Calculated properties

1. EuCuAs (space group No. 109): DFT-r2SCAN (remark: doubtful: it includes the strain energy of another functional's geometry) formation energy -0.97 eV/atom
2. Cs3Rb3Bi2 (space group No. 156): vdW-DF2 (remark: doubtful: it includes the strain energy of another functional's geometry) formation energy -0.53 eV/atom